First-principles data

[ωB97M-V//ωB97X-D3(BJ)] gaseous Nb(OH), name: hydroxoniobium: Nb 5s character of the orbital vacated on vertical ionization = 49 %, Nb 4d character of the orbital vacated on vertical ionization = 38 %, fraction of the orbital vacated by vertical ionization not spanned by the occupied free-atom shells = 8 %, RMS radius of the vertically ionized orbital = 1.7 Å